Calculated properties

| Formula | Space group | System | Theory | Remark | Substitution energy E$_{sub}$ [eV] |
|---|---|---|---|---|---|
| Fe1 Nb1 Ni2 | I4/mmm | vanadium substituting for niobium, 1 in every 9 substituted | PET-OMat-S (machine-learned potential) | - | 0.0 |
| Ag2V3S6Te | P-62m | Zn substituting for Ag, 1 in 6 | optB88-vdW | doubtful: it includes the strain energy of another functional's geometry | -0.3 |